Compound; Case; Method; Remark; Result
clean TiN(100) surface; "reaction [CH3O]* + Mo(cht)(CO)3 → [CH3O]Mo(cht)(CO)2* + CO (Mo(cht)(CO)3 = tricarbonyl(cycloheptatriene)molybdenum) at a full inhibitor layer of trimethoxy(propyl)silane (bound by Si(nPr)(OMe)3 → SiC5H13O2* + CH3O*; 1.7 per nm²), less one molecule per cell,, 1.78 nm² cell, gas at 10 Pa"; transition-state theory on optB88-vdW//r2SCAN+rVV10; "not checked against measurements; a spectator ligand has slipped on or left its metal; an unconfirmed saddle; with estimated vibrations"; "Arrhenius Ea of the reaction from the adsorbed state at 250 °C 1.22 eV; log10[k(250 °C)/s⁻¹] for the adsorbed precursor state reacting 1.4; log10 of the rate constant of the reverse reaction in s⁻¹ at 250 °C 10.8; log10 of the reaction probability at 250 °C -5.4"
amorphous MoO3 with 4.1 OH per nm² (a model of molybdenum's native oxide); "reaction Ru(EtCp)2 → C14H17Ru* + H* (by C-H scission; Ru(EtCp)2 = bis(ethylcyclopentadienyl)ruthenium) at a full inhibitor layer of bis(dimethylamino)dimethylsilane (bound by SiMe2(NMe2)2 + H* → SiC4H12N* + C2H7N; 2.0 per nm²), less one molecule per cell,, 1.46 nm² cell, gas at 10 Pa"; transition-state theory on r2SCAN+rVV10; "not checked against measurements; from a constrained structure, not a true saddle; one patch of a glass that a learned potential made; the adsorbed precursor is ionized, so this holds only at about one per cell; with estimated vibrations"; "Arrhenius Ea of the reaction from the adsorbed state at 250 °C 1.14 eV; log10 of the pre-exponential factor for the reaction from the adsorbed state in s⁻¹ at 250 °C 13.6; log10[k(250 °C)/s⁻¹] for the adsorbed precursor state reacting 2.6; log10 of the site-normalized forward reaction rate in s⁻¹ at 250 °C, treating the reaction as irreversible -2.7"